Simulation summary

## SnSi2 (space group P3m1), cobalt substitutional on silicon (Co_Si) (site 6 of 8), 1-in-32 replacement
DFT-PBEsol results
a-axis lattice constant: 4.067 angstrom
c lattice constant: 20.24 angstrom
mean distance between the dopant and its 4 nearest neighbours: 2.222 angstrom
atomic volume change ΔΩ/Ω_0: -1.370 %